First-principles data

Within r²SCAN+U, CuMoO4 (C2/c) is found to have a density ρ of 3.44 g/cm3 and an energy above the convex hull of competing phases of 55 meV/atom. orthorhombic Sc2InTe4 (Cmcm) was studied in r²SCAN+rVV10, where its volume equals 29.4 Å³/atom. tetragonal Mn2FeB2 (P4/mbm) was studied in r2SCAN, where its net magnetization equals 1.31 μB per atom. Neutral V_O in rhombohedral RbBa3Ir6O19 (R3) (μ_O at the O-rich limit) was studied in r2SCAN, where its E_f equals 0.32 eV. Within r2SCAN, the (101) surface of YPtGe (Pnma) is found to have a vacuum work function of 3.14 eV. Within HSE06, monoclinic sodium antimonite (C2/c) is found to have a calculated bandgap of 2.28 eV. triclinic AlW2O6 (P-1) was studied in r2SCAN, where its volume equals 10.3 Å³/atom. monoclinic YAcGaN3 (C2/c) was studied in r²SCAN+rVV10, where its volume equals 15.2 Å³/atom.